{"formula": "ScAl", "sg": "Pm-3m", "case": "dissolved Co, rich limits set by the pure elements or spontaneous vacancies, ignoring other compounds", "xc": "RPBE on r2SCAN geometries", "remark": "the same calculation in r2SCAN missed its lab check; may not be converged with the cell's size; this route is in doubt", "activation energy for Sc-vacancy-mediated diffusion at equilibrium under Sc-rich conditions, referenced to the most stable site [eV]": 3.68, "Al-rich equilibrium activation enthalpy of diffusion via V_Sc, with its most stable site as the zero of energy [eV]": 1.36}